Simulation summary

- intermetallic YNi$_{2}$Sn$_{3}$ (space group #139): r²SCAN first-neighbor distance r(Ni–Sn) 2.47 Å, first-neighbor distance r(Y–Ni) 3.17 Å
- Sr3MgCu3 (space group Cmcm): r²SCAN CIE L* 88, color coordinate a* -4, CIELAB b* 10, C*$_{ab}$ 11
- copper magnesium oxide CuMg$_{2}$O$_{3}$ (space group #71): r²SCAN+U Mg quadrupolar coupling magnitude 7.08 MHz, highest nuclear quadrupole resonance frequency of magnesium 2.11 MHz
- K2VO2F3 (space group Pnma): r²SCAN shifted to the HSE06 gap photon energy hν at the 1 per micron onset of direct absorption 5.10 eV, calculated absorption onset energy minus bandgap 0.30 eV, photon energy hν at the 10 per micron onset of direct absorption 5.14 eV, 589 nm absorption coefficient due to k-conserving transitions 0.00 per μm, ideal solar cell efficiency for a 0.5 μm thick absorber with direct absorption only 0.0 %
- intermetallic Sr$_{2}$Rh$_{2}$Sn$_{3}$ (space group #12): r²SCAN per-atom electron population of the occupied Rh(4d) states 8.6, occupied Rh 4d band centre relative to E$_{F}$ -2.31 eV, per-atom electron population of the occupied Sn(5s) states 1.5, occupied Sn 5s band centre relative to E$_{F}$ -7.68 eV, per-atom electron population of the occupied Sn(5p) states 3.0, occupied Sn 5p band centre relative to E$_{F}$ -2.97 eV
- La2Mg15Zn2 (space group R-3m): r²SCAN average Bader volume of La 30.2 Å³, average Bader volume of Mg 13.2 Å³, average Bader volume of Zn 32.6 Å³
- Fe2AlO2(BO3) (space group Pbam): r²SCAN+U first-neighbor distance r(B–O) 1.37 Å, first-neighbor distance r(Al–O) 1.93 Å, first-neighbor distance r(Fe–O) 1.98 Å
- CsAuS3 (space group C2/c): r²SCAN+rVV10 volume per atom 28.1 Å³ per atom
- fairfieldite (Ca$_{2}$Mn(PO$_{4}$)$_{2}$·2H$_{2}$O): r²SCAN+U effective hole mass along a direction tilted 15° from the normal to the a–b plane 41 m_0
- Na$_{5}$CmO$_{4}$ (space group #71): r²SCAN effective mass of electrons 0.39 m_0
- MoPd14Cu (space group P4/mmm): r²SCAN energy width ΔE of the hyperbolic window 0.00 eV, average interband contribution to Im(ε) in the 800–2500 nm range 83
- S$_{4}$SiYb$_{2}$ (space group #11): r²SCAN hull distance 62 meV per atom, atomization energy per atom 4.60 eV per atom, volumetric mass density 5.52 g/cm3, SOC-corrected formation energy -1.643 eV per atom
- intermetallic BaSrZn$_{2}$Ga$_{2}$ (space group #164): r²SCAN DOS at E$_{F}$ 0.48 per eV per atom
- PuOs2Si2 (space group I4/mmm): r²SCAN plasma frequency ω$_{p}$ 3.47 eV, RMS Fermi velocity 3.13 ×10⁵ m/s, ρ·λ 15.2 ×10⁻¹⁶ Ω m², smallest intraband plasma frequency 3.40 eV, maximum Drude plasma frequency 3.50 eV, resistivity × MFP along the best axis 14.5 ×10⁻¹⁶ Ω m²
- PS$_{3}$Sc$_{8}$Se$_{4}$ (space group #166): r²SCAN average partial charge on scandium by Bader partitioning 1.62 e, average partial charge on phosphorus by Bader partitioning -2.08 e, average partial charge on selenium by Bader partitioning -1.44 e, average partial charge on sulfur by Bader partitioning -1.70 e
- sodium cerium silver sulfide NaCe$_{2}$Ag$_{3}$S$_{6}$ (space group #12): HSE06 calculated band-gap energy 1.42 eV